Formula & Case & Theory & Remark & Result \\
\hline
MoO$_2$Cl(ads) → MoO$_2$(ads) + Cl(ads) on hexagonal MoSi$_2$(10$\bar{1}$1) (Si termination) & - & rev-vdW-DF2 & this method missed its lab check & activation energy (E$_a$) relative to the adsorbed reactant state 0.62 eV \\
reaction Ru(Me-amd)* → Ru(CH3NC(CH3)NCH2)* + H* on Ru(10-11) & Me-amd: N,N'-dimethylacetamidinate & RPBE//rev-vdW-DF2 & - & activation energy (E$_a$) relative to the adsorbed reactant state 0.29 eV \\
surface reaction IrF$_6$_ads → IrF$_5$_ads + F_ads on Ir(111) with 7.8 × 10¹⁴ cm⁻² of preadsorbed Si & supercell area of 1.03 nm² & r2SCAN+rVV10//rev-vdW-DF2 & the same calculation in rev-vdW-DF2 missed its lab check on clean surfaces' barriers; the surface itself rearranges; an adsorbed state may be short-lived; it may split as it lands; further bonds break past the saddle & activation energy (E$_a$) relative to the adsorbed reactant state 0.01 eV \\
elementary step *CH$_3$C → *CH$_2$C + *H on the Si/Ti-terminated (131) facet of TiSi$_2$ (C54 structure, a < b < c) & - & optB88-vdW//rev-vdW-DF2 & the same calculation in rev-vdW-DF2 missed its lab check & activation energy (E$_a$) relative to the adsorbed reactant state 0.61 eV \\
Rh(211): cyclo[CH$_2$CH$_2$CH$_2$CH$_2$CH$_2$CH$_2$]* → cyclo[CH$_2$CH$_2$CH$_2$CH$_2$CH$_2$CH]* + H* & - & rev-vdW-DF2 & this method missed its lab check & activation energy (E$_a$) relative to the adsorbed reactant state 0.44 eV; transition-state level on the energy profile, with the gas-phase reactant as zero -0.35 eV \\
the reaction Hdmap* → dmap* + H* on Si-terminated NiSi2(111) & Hdmap: 1-dimethylamino-2-propanol, dmap: 1-dimethylamino-2-propoxide & RPBE//rev-vdW-DF2 & - & activation energy (E$_a$) relative to the adsorbed reactant state 0.80 eV; transition-state level on the energy profile, with the gas-phase reactant as zero 0.88 eV \\
NH$_3$* → NH$_2$* + H* on ethylbenzene-precovered Mo(110) (1.1 molecules/nm²) & 1.75 nm² cell, PhEt: ethylbenzene & optB88-vdW//rev-vdW-DF2 & the same calculation in rev-vdW-DF2 missed its lab check on clean surfaces' barriers & activation energy (E$_a$) relative to the adsorbed reactant state 0.82 eV; E$_{TS}$ − E(separately adsorbed products) 1.66 eV \\
CH$_2$CHC(a) → CHCHC(a) + H(a) on TiN(100)-N/Ti & - & RPBE//rev-vdW-DF2 & - & activation energy (E$_a$) relative to the adsorbed reactant state 1.33 eV \\
reaction Co(iPr-amd)* → Co* + iPr-amd* on Al/Co-terminated CoAl(110) & iPr-amd: N,N'-diisopropylacetamidinate & rev-vdW-DF2 & this method missed its lab check; the program warned about an electronic state & activation energy (E$_a$) relative to the adsorbed reactant state 0.48 eV \\
the reaction Ti(cyclo[CCHCHCHCH])(CH3)2(Cp)* → Ti(CH3)2(Cp)* + cyclo[CCHCHCHCH]* on Al-terminated Al3Ti(110) & - & rev-vdW-DF2 & this method missed its lab check; the barrier may be too low, as DFT didn't follow the whole path & activation energy (E$_a$) relative to the adsorbed reactant state 0.98 eV \\
dissociation of adsorbed HN(CH$_3$)$_2$ into adsorbed CH$_3$NHCH$_2$ and H on Ni(111) & - & rev-vdW-DF2 & this method missed its lab check & activation energy (E$_a$) relative to the adsorbed reactant state 0.83 eV; transition-state level on the energy profile, with the gas-phase reactant as zero -0.36 eV \\